At the DFT-HSE06 level, a Mg_Si-C_Si pair in 4H-silicon carbide (4H polytype, charge 0, spin 1, on the hexagonal site of Si and the quasi-cubic site of Si, about C1 symmetry) (remark: such values missed their lab check; the ground state is unsure; not corrected for spin contamination) shows a ZFS parameter D (spin-spin only) of 1239 MHz and an absolute value of the rhombic ZFS parameter E (spin-spin part) of 268 MHz.